{"formula": "hexagonal boron nitride", "case": "carbon-carbon pair (C_{N}–C_{B}), at the measured lattice, charge +1, spin 1/2, about C2v symmetry, nucleus: B with 3 N at 1.43 to 1.51 Å, 2.85 Å from the atom with the most spin, mean of 2 alike", "xc": "r2SCAN on HSE06 geometries", "quadrupole coupling eQVzz/h of ¹¹B [MHz]": 3.60, "net spin on the atom (in its Voronoi cell) [electrons]": 0.003}